Calculated properties

| formula | space group | system | method | remark | result |
|---|---|---|---|---|---|
| 2H-AlN | - | Ti_{Al}-Zn_{Al}, charge +1, spin 1/2, about Cs symmetry, nucleus: Al with 4 N at 1.87 to 1.90 Å, 1.9 Å from the atom with the most spin, mean of 2 alike | r²SCAN on HSE06 geometries | - | quadrupole coupling eQVzz/h of ²⁷Al 4.36 MHz; net spin on the atom (in its Voronoi cell) -0.003 electrons |
| α-Al2O3 | R-3c | Cr on Al's site, charge -2, spin 5/2, about C3 symmetry, nucleus: Al with 6 O at 1.78 to 2.00 Å, 3.85 Å from the atom with the most spin, mean of 3 alike | DD-PBE0 on HSE06 geometries | - | quadrupole coupling eQVzz/h of ²⁷Al -6.14 MHz; net spin on the atom (in its Voronoi cell) 0.002 electrons |
| h-BN | P63/mmc | Al on B's site, at the measured lattice, charge -1, spin 1/2, about Cs symmetry, nucleus: Al with 3 N at 1.78 to 1.79 Å, part of the defect, 2.42 Å from the atom with the most spin | PBEsol on HSE06 geometries | this charge is never the stable one | quadrupole coupling eQVzz/h of ²⁷Al 9.68 MHz; net spin on the atom (in its Voronoi cell) 0.225 electrons |
| wurtzite GaN | P63mc | Al_{Ga}-F_{i}, charge 0, spin 1/2, about Cs symmetry, nucleus: Al with 1 F at 1.72 Å and 3 N at 1.87 to 1.88 Å, part of the defect, 3.11 Å from the atom with the most spin | DFT-HSE06 | this charge is never the stable one | quadrupole coupling eQVzz/h of ²⁷Al 17.9 MHz; field-gradient asymmetry η 0.05; net spin on the atom (in its Voronoi cell) -0.001 electrons |